Task: estimate the DFT (LDA) result for trigonal ordered HgS0.5Se0.5 (P3m1, trigonal) (remark: doubtful: it includes the strain energy of another functional's geometry).
Answer: ΔE relative to I-42d 9.50 meV/atom

Task: estimate the DFT-HSE06 result for tetragonal silver selenogallate (P-4m2, tetragonal) (remark: doubtful: it includes the strain energy of another functional's geometry).
Answer: ΔE relative to I-42d 33.51 meV/atom

Task: estimate the DFT-r2SCAN result for AgAlSe2 (P42/m).
Answer: ΔE relative to I-42d 69.94 meV/atom

Task: estimate the DFT-r2SCAN result for tetragonal BeZnS2 (P-4m2, tetragonal).
Answer: ΔE relative to I-42d 19.38 meV/atom

Q: What does rev-vdW-DF2 give for tetragonal silicon(IV) selenide (I4/mcm, tetragonal)?
A: The ΔE relative to I-42d is 37.04 meV/atom.

Task: estimate the PET-MAD-S 1.6+D3(BJ) (machine-learned potential) result for tetragonal germanium disulphide (P42/nmc, tetragonal).
Answer: ΔE relative to I-42d 21.68 meV/atom